Computed values

We ran r2SCAN+rVV10 on P42/mnm SnO2(101) on P41212 SiO2(101), fit 3 and found that its shortest interfacial contact distance is 1.65 Å.

We ran r2SCAN+rVV10 on a rutile RuO<sub>2</sub> (100)/cubic ZnS (110) junction and found that its shortest interfacial contact distance is 1.97 Å and its interfacial dipole energy is 0.183 eV.

We ran r2SCAN+rVV10 on a SiC (100) (F-43m)/orthorhombic CaSc<sub>2</sub>O<sub>4</sub> (001) junction and found that its shortest interfacial contact distance is 1.50 Å.

When a cubic HfC (100)/tetragonal Si<sub>3</sub>Ge (112) [diamond structure (110)] junction is calculated with r2SCAN+rVV10, the shortest interfacial contact distance is 1.88 Å and the interfacial dipole energy is -0.343 eV.

When Pm-3m TmTl(100) on Fm-3m LiCl(100), fit 2 is calculated with r2SCAN+rVV10, the shortest interfacial contact distance is 2.74 Å and the interfacial dipole energy is 1.19 eV.

When P42/mnm RuO2(100) on P42/mnm ZnF2(110), fit 3 is calculated with r2SCAN+rVV10, the shortest interfacial contact distance is 1.96 Å and the interfacial dipole energy is -0.825 eV.

We ran r2SCAN+rVV10 on a cubic Ir (100)/tetragonal ZrO<sub>2</sub> (001) junction, coincidence cell 2 and found that its shortest interfacial contact distance is 2.01 Å and its interfacial dipole energy is 0.631 eV.

We ran r2SCAN+rVV10 on a body-centered tetragonal In (101)/half-Heusler VFeSb (110) junction and found that its shortest interfacial contact distance is 2.64 Å and its interfacial dipole energy is -0.130 eV.

When a hexagonal AlB<sub>2</sub> (0001)/hexagonal AlN (10-10) junction is calculated with r2SCAN+rVV10, the shortest interfacial contact distance is 1.90 Å and the interfacial dipole energy is 0.351 eV.

We ran r2SCAN+rVV10 on a L12 ScRh<sub>3</sub> (100)/cubic CaO (100) junction and found that its shortest interfacial contact distance is 2.29 Å and its interfacial dipole energy is 2.35 eV.

When a fcc Co (100)/rhombohedral InF<sub>3</sub> (10-14) junction, coincidence cell 2 is calculated with r2SCAN+rVV10, the shortest interfacial contact distance is 2.01 Å and the interfacial dipole energy is -3.10 eV.

We ran r2SCAN+rVV10 on P63/mmc Ti2AlN(0001) on F-43m SiGe(110) and found that its shortest interfacial contact distance is 2.49 Å and its interfacial dipole energy is 0.0935 eV.

When Fm-3m Co(111) on Fm-3m PbF2(111) is calculated with r2SCAN+rVV10, the shortest interfacial contact distance is 2.10 Å and the interfacial dipole energy is 1.10 eV.

We ran r2SCAN+rVV10 on a hexagonal V<sub>2</sub>AlC (0001)/rhombohedral InF<sub>3</sub> (0001) junction and found that its shortest interfacial contact distance is 1.90 Å and its interfacial dipole energy is 0.0107 eV.

When a cubic Laves phase YNi<sub>2</sub> (100)/cubic SrO (100) junction is calculated with r2SCAN+rVV10, the shortest interfacial contact distance is 2.09 Å and the interfacial dipole energy is 3.07 eV.

When a tetragonal Mo<sub>3</sub>B<sub>2</sub> (100)/orthorhombic MgB<sub>7</sub> (010) junction is calculated with r2SCAN+rVV10, the shortest interfacial contact distance is 1.89 Å and the interfacial dipole energy is 1.34 eV.